[HSE] 3C-carborundum (No. 216), Ru(Si) defect, 3C polytype, charge +1, spin 1/2, about D2d symmetry, nucleus: C with 4 Si at 1.88 to 1.89 Å, 4.75 Å from the atom with the most spin, mean of 4 alike: isotropic HFCC for ¹³C = 3.33 MHz, b(¹³C) (where A∥ = a + 2b) = 0.80 MHz, spin-up minus spin-down electron count in the atom's Voronoi cell = 0.007 electrons, l = 0 projected spin population in the atom's PAW sphere = 0.001 electrons, p-projected spin magnetization within the atom's PAW sphere = 0.004 electrons
[r2SCAN on HSE06 geometries] diamond (carbon), Ag(C) defect, charge -2, spin 1/2, about Cs symmetry, nucleus: C with 4 C at 1.54 to 1.57 Å, 4.64 Å from the atom with the most spin (remark: in a test radical the isotropic part was over 25% off the all-electron value): isotropic HFCC for ¹³C = 12.8 MHz, b(¹³C) (where A∥ = a + 2b) = 0.87 MHz